Experiment gives FePO4 (Pnma) a refractive index of 1.86 (heterosite, at 589 nm, least principal value, natural mineral, may contain Mn). When olivine iron phosphate is calculated with r2SCAN+U shifted to the HSE06 gap, the refractive index n (λ → ∞) is 1.85, the optical permittivity ε_opt is 3.43, the refractive index at 589 nm is 1.91, the optical anisotropy Δn in the long-wavelength limit is 0.060, the optical birefringence at 589 nm is 0.069 and the Abbe number V_d is 19.

We ran DFT-r2SCAN on Sc8As3PS3 in R-3m and found that its average interband ε₂ between 800 and 2500 nm is 17.

We ran DFT-HSE06 on C22H30N4O2 in P-1 and found that its calculated direct gap E_g^dir is 2.45 eV and its bandgap calculated with spin–orbit coupling (SOC) is 2.44 eV.

We ran DFT-r2SCAN on Fe2Pd2Rh in C2/m and found that its magnetisation μ_0M is 1.35 T and its electron spin polarisation at ε_F is -52 %.

We ran r2SCAN+rVV10 shifted to the HSE06 gap on SrHI in P4/nmm and found that its direct absorption onset at α = 1 μm⁻¹ is 4.90 eV, its calculated absorption onset energy minus bandgap is 0.81 eV, its direct absorption onset at α = 10 μm⁻¹ is 5.02 eV, its α at 589 nm (direct transitions only) is 0.00 per μm and its ideal solar cell efficiency for a 0.5 μm thick absorber with direct absorption only is 0.0 %.

We ran DFT-r2SCAN on Ag4Mg2ScY in R-3m and found that its bulk modulus K is 75 GPa.

When Ca5In2Sb6 in Pbam is calculated with r2SCAN+rVV10, the hole effective mass along the c axis is 0.17 mₑ, the b-axis hole effective mass is 1.1 mₑ and the m_h* along a is 3.0 mₑ.

When CrFInO4 in C2/m is calculated with DFT-r2SCAN, the In 5s orbital occupancy per atom is 0.4, the occupied In 5s band center relative to the valence band maximum is -5.40 eV, the In 5p orbital occupancy per atom is 0.6, the occupied In 5p band center relative to the valence band maximum is -3.70 eV, the Cr 3d orbital occupancy per atom is 3.8 and the occupied Cr 3d band center relative to the valence band maximum is -3.55 eV.

We ran DFT-r2SCAN on CGe2La2Mn2 in C2/m and found that its C11 is 173 GPa, its C12 is 33.2 GPa, its C13 is 32.1 GPa, its C22 is 169 GPa, its C23 is 69.8 GPa and its C33 is 129 GPa.

We ran DFT-r2SCAN on YAgMo2O8 in I-4m2 and found that its effective hole mass parallel to the ab plane is 2.4 mₑ and its hole effective mass along the c axis is 2.6 mₑ.

When Al2AuTi3 in Cmmm is calculated with DFT-r2SCAN, the bulk modulus K is 128 GPa.

When Fe4Li21O16 in C2 is calculated with r2SCAN+U, the mean atoms-in-molecules (AIM) basin volume for Li is 3.0 Å3, the mean atoms-in-molecules (AIM) basin volume for Fe is 10.9 Å3 and the mean atoms-in-molecules (AIM) basin volume for O is 17.6 Å3.

When Al2CuPt9 in P4/mmm is calculated with DFT-r2SCAN, the mean atoms-in-molecules (AIM) basin volume for Pt is 17.3 Å3, the mean atoms-in-molecules (AIM) basin volume for Cu is 10.1 Å3 and the mean atoms-in-molecules (AIM) basin volume for Al is 5.0 Å3.

We ran DFT-r2SCAN on Cr2NiRh2 in C2/m and found that its ħω_p (intraband, unscreened) is 2.83 eV, its lowest unscreened intraband plasma energy over electric-field directions is 2.56 eV, its lowest bulk plasmon energy is 9.73 eV, its −ε′/ε″ (633 nm) is 0.36, its solar absorptance at zero transmittance is 30 % and its luminous transmittance T_lum for a 10 nm thin film is 11 %.

When Cu3Hf2Ni2 in C2/m is calculated with DFT-r2SCAN, the Drude plasma energy ħΩ_p is 4.08 eV, the square root of the mean-square Fermi velocity is 3.90 ×10⁵ m/s, the λ × ρ_0 is 12.5 ×10⁻¹⁶ Ω m², the smallest principal plasma frequency is 3.59 eV, the largest intraband plasma frequency is 4.34 eV and the product of bulk resistivity and mean free path (ρ_0λ) along the optimal axis is 11.0 ×10⁻¹⁶ Ω m².

When Au6La5Sr in Cmmm is calculated with DFT-r2SCAN, the dip position in the reflection spectrum is 720 nm and the R at the reflectance dip is 56 %.

We ran DFT-r2SCAN on GePtSi in P2_1/c and found that its ε_2 at 0.5 eV excluding the intraband (Drude) term is 86, its ε_2 at 0.75 eV excluding the intraband (Drude) term is 50, its ε_2 at 1 eV excluding the intraband (Drude) term is 33, its ε_2 at 1.25 eV excluding the intraband (Drude) term is 20, its ε_2 at 1.5 eV excluding the intraband (Drude) term is 15 and its ε_2 at 2 eV excluding the intraband (Drude) term is 11.

When Fe8GeSi3Ti4 in R-3m is calculated with r2SCAN + spin-orbit coupling, the r2SCAN gap with SOC is 0.69 eV.

We ran DFT-r2SCAN on Heusler GaMnRu2 and found that its V/N is 13.2 Å^3/atom.

When Cs2CuCl2F4 in I4/mmm is calculated with DFT-r2SCAN, the electric field gradient (EFG) V_zz at fluorine nuclei is 10.4 ×10²¹ V/m² and the EFG asymmetry parameter η at the F site is 0.26.

When Ca3GeSi2O9 in P-1 is calculated with DFT-r2SCAN, the electron density-of-states effective mass is 0.51 mₑ, the CB effective density of states at 300 K is 9.2e+18 per cm³, the gap to the next-higher conduction band is 1.57 eV, the m_h* is 7.9 mₑ, the density of states effective mass of holes is 8.2 mₑ and the effective DOS N_v (T = 300 K) is 5.9e+20 per cm³.

When Ba3MoO6 in R-3 is calculated with DFT-r2SCAN, the B/G is 3.96, the longitudinal sound velocity is 4.61 km s⁻¹, the shear-wave speed c_s is 2.00 km s⁻¹, the mean acoustic wave velocity is 2.26 km s⁻¹, the Debye temperature is 255 K and the amorphous limit of the lattice thermal conductivity is 0.69 W/m-K.

When N5Zr4 in I4/m is calculated with DFT-r2SCAN, the electric field gradient (EFG) V_zz at zirconium nuclei is -6.26 ×10²¹ V/m², the EFG asymmetry parameter η at the Zr site is 0.97, the Zr quadrupolar coupling constant C_Q (absolute value) is 26.6 MHz and the highest zero-field quadrupole resonance frequency of the Zr nuclei is 7.09 MHz.

When Br4IRb in C2/c is calculated with r2SCAN+rVV10, the electron effective mass perpendicular to the bc plane is 1.5 mₑ, the electron effective mass along [010] is 2.8 mₑ and the m_e* along c is 5.8 mₑ.